Calculated properties

| Formula | System | Method | Remark | Trap energy E_T − E_V for the -1/-2 transition, with respect to the a-InGaZnO₄ valence band [eV] |
|---|---|---|---|---|
| missing gallium atom near the interface of amorphous HfO₂ grown on amorphous InGaZnO₄ | 1.0 Å deep in a-InGaZnO₄, measured from interface 1 | TASK | one site in one model; a metastable level in HSE06; the glass itself may hold the carrier; the defect moves or rebonds away from this site; includes a wider rearrangement of the stack; the same calculation in HSE06 missed its lab check | 1.73 |